Computed values

1. a-InGaZnO₄ functionalized with OH at 6.9 groups/nm², surface Ga atom (bonded to 4 O; 2.1 Å below the adsorbate-free surface's top heavy atom) beside reacted GaMe3 (split into C2H6Ga (on O) and CH3 (on Ga)), adsorption density 0.86 nm⁻²: r2SCAN ΔSCF on r2SCAN+rVV10 geometries (remark: its lab check passed, but had no case like this; one small patch, and a learned potential made the glass; the surface is metastable, as it has a lower form; other products may be lower) Ga 2p3/2 binding energy shift relative to the substrate peak 0.63 eV, initial-state Ga 2p3/2 chemical shift referenced to the substrate signal 0.43 eV, final-state contribution to the Ga 2p3/2 core-level shift relative to the substrate peak 0.20 eV